* bare W(110), reaction Ru(EtCp)2 → Ru(EtCp)* + EtCp* (Ru(EtCp)2 = bis(ethylcyclopentadienyl)ruthenium) at a full inhibitor layer of pyridine (bound by pyridine → C5H4N* + ½ H2; 4.7 per nm²), 1.48 nm² cell, gas at 10 Pa: transition-state theory on rev-vdW-DF2//r²SCAN+rVV10 (remark: not checked against measurements; from a constrained structure, not a true saddle; the inhibitors move aside, over an unknown barrier; with estimated vibrations) log10[k(250 °C)/s⁻¹] for the adsorbed precursor state reacting -64.3
* OH-terminated amorphous HfO2 (6.7 OH nm⁻²), reaction MoCl5 → MoCl4* + Cl* at a full inhibitor layer of butylphosphonic acid (bound by BuPO3H2 + OH* → PC4H10O3* + H2O; 3.3 per nm²), 10 Pa gas pressure, 1.19 nm² cell: transition-state theory on rev-vdW-DF2//r²SCAN+rVV10 (remark: not checked against measurements; an unconfirmed saddle; one patch of a glass that a learned potential made; with estimated vibrations) log10[k(400 °C)/s⁻¹] for the adsorbed precursor state reacting 2.0
* OH-terminated amorphous SiO2 (4.1 OH nm⁻²), reaction O-[C3H9Si]* + Hf(MeCp)2Me(OMe) → O-Hf(MeCp)2(OMe)* + [C3H9Si]Me (Hf(MeCp)2Me(OMe) = methoxo(methyl)bis(methylcyclopentadienyl)hafnium) at a full inhibitor layer of (dimethylamino)trimethylsilane (bound by SiMe3(NMe2) + H* → SiC3H9* + C2H7N; 2.8 per nm²), 10 Pa gas pressure, 1.45 nm² cell: transition-state theory on rev-vdW-DF2//r²SCAN+rVV10 (remark: not checked against measurements; from a constrained structure, not a true saddle; one patch of a glass that a learned potential made; the slab has a lower form; with estimated vibrations) log10[k(250 °C)/s⁻¹] for the adsorbed precursor state reacting -25.7
* bare TiN(100) surface, reaction RuCp2 → C10H9Ru* + H* (by C-H scission, on the surface's metal atoms; RuCp2 = bis(cyclopentadienyl)ruthenium) at a full inhibitor layer of butanal (bound by butanal → C4H7O* + ½ H2; 5.6 per nm²), 10 Pa gas pressure, 1.78 nm² cell: transition-state theory on optB88-vdW//r²SCAN+rVV10 (remark: not checked against measurements; from a constrained structure, not a true saddle; with estimated vibrations) log10[k(250 °C)/s⁻¹] for the adsorbed precursor state reacting -41.1
* amorphous Si3N4, surface groups: 4.3 NH2/nm² + 4.3 NH/nm², reaction [C2F3O2]* + HfCp(NMe2)3 → NMe2* + [C2F3O2]Hf(C5H5)(NMe2)2 (HfCp(NMe2)3 = (cyclopentadienyl)tris(dimethylamido)hafnium) at a full inhibitor layer of CF3COOH (bound by CF3COOH + NH2* → C2O2F3* + NH3; 3.4 per nm²), 10 Pa gas pressure, 1.16 nm² cell: transition-state theory on ωB97M-V//r²SCAN+rVV10 (remark: not checked against measurements; a higher saddle may lie on the way; its edge-sharing tetrahedra may be unusually reactive; one patch of a glass that a learned potential made; the slab has a lower form; with estimated vibrations) log10[k(250 °C)/s⁻¹] for the adsorbed precursor state reacting -16.8
* amorphous Al2O3 with 7.2 OH per nm², reaction acetone → C3H5O* + H* (as an enolate), 1.11 nm² cell, gas at 10 Pa: transition-state theory on rev-vdW-DF2//r²SCAN+rVV10 (remark: this method missed its lab check on sticking probabilities; a lower path may exist; includes a surface proton's move; one patch of a glass that a learned potential made; other bonds change too; the slab has a lower form; with estimated vibrations) log10[k(250 °C)/s⁻¹] for the adsorbed precursor state reacting 3.3
* bare Ru(0001), reaction [C5H14NSi]* + Ru(EtCp)2 → EtCp* + [C5H14NSi]Ru(EtCp)* (Ru(EtCp)2 = bis(ethylcyclopentadienyl)ruthenium) at a full inhibitor layer of (dimethylamino)trimethylsilane (bound by SiMe3(NMe2) → SiC5H14N* + ½ H2; 1.9 per nm²), 1.57 nm² cell, gas at 10 Pa: transition-state theory on rev-vdW-DF2//r²SCAN+rVV10 (remark: not checked against measurements; from a constrained structure, not a true saddle; with estimated vibrations) log10[k(250 °C)/s⁻¹] for the adsorbed precursor state reacting -34.4
* clean copper (111) surface, reaction HfCp(NMe2)3 → Hf(C5H5)(NMe2)2* + NMe2* (HfCp(NMe2)3 = (cyclopentadienyl)tris(dimethylamido)hafnium) at a full inhibitor layer of hexafluoroacetylacetone (enol) (bound by Hhfac → C5HO2F6* + ½ H2; 2.7 per nm²), less one molecule per cell,, 10 Pa gas pressure, 1.48 nm² cell: transition-state theory on rev-vdW-DF2//r²SCAN+rVV10 (remark: not checked against measurements; an unconfirmed saddle; the inhibitors move aside, over an unknown barrier; with estimated vibrations) log10[k(250 °C)/s⁻¹] for the adsorbed precursor state reacting -4.7